triclinic C$_{20}$H$_{18}$Cl$_{4}$N$_{8}$Pd$_{2}$ in P$\bar{1}$, triclinic; r2SCAN+rVV10 shifted to the HSE06 gap; refractive index (589 nm, 53° from c) 1.71; refractive index for 589 nm light polarised at an angle of 34° to the a-axis 1.89; index of refraction at 35° to the b-axis for a wavelength of 589 nm 1.96